Simulation summary

Task: estimate the r2SCAN result for AgAlSnS4 (No. 82).
Answer: lowest Γ-point phonon frequency excluding acoustic modes (imaginary reported as negative) 57.57 cm⁻¹, ⟨ε∞⟩ 5.627, lattice thermal conductivity at 300 K, averaged over x, y and z 2.197 W/m-K, phonon thermal conductivity κph in the plane normal to c at 300 K 2.139 W/m-K, c-axis lattice thermal conductivity at 300 K 2.313 W/m-K and average lattice thermal conductivity of the isotopically pure crystal at 300 K 2.212 W/m-K